First-principles data

| Compound | Symmetry | Case | Method | Volume [Å³ per atom] |
|---|---|---|---|---|
| monoclinic HgP₂ | C2/m | - | r2SCAN | 23.4 |
| orthorhombic Ga₄P₃As | Amm2 | - | optPBE-vdW | 21.8 |
| cubic SrCaAuSb | F4̄3m | - | PET-OMAD-S (machine-learned potential) | 27.2 |
| HfAgGa | P-6m2 | - | PBEsol | 17.4 |
| orthorhombic Mg₃Rh₂Au | Cmmm | - | PET-OMat-S (machine-learned potential) | 15.9 |
| Ba2ScO3 | Immm | +1.5% uniaxial strain along [001] | rev-vdW-DF2 | 19.0 |
| Ti2Ge | I4/mmm | - | PET-OMAD-S (machine-learned potential) | 15.6 |
| RbAlIn2I6 | R3 | - | r2SCAN | 44.7 |
| ZrAl2 | P6/mmm | -3% uniaxial strain along [1-100] | PET-MAD-S 1.6 (machine-learned potential) | 17.7 |
| monoclinic RuGe₂ | C2/m | uniaxial [100] strain of -1% | LDA | 15.2 |
| monoclinic LaNi₂B₂ | C2/c | - | r²SCAN+rVV10 | 13.0 |
| rhombohedral Ge₃Si₄ | R3̄m | - | PBEsol | 21.1 |